Simulation summary

Zr3Si3N8 (P-6, #174); PET-OMat-S+D3(BJ) (machine-learned potential); bulk modulus 104 GPa
Pb2SSe (R-3m, #166); DFT-LDA; bulk modulus 62 GPa
Mg3Cd3S5Te (P3m1, #156); PET-OMat-S (machine-learned potential); bulk modulus 49 GPa
SnGeTiSiO8 (Imm2, #44); DFT (PBEsol); bulk modulus 232 GPa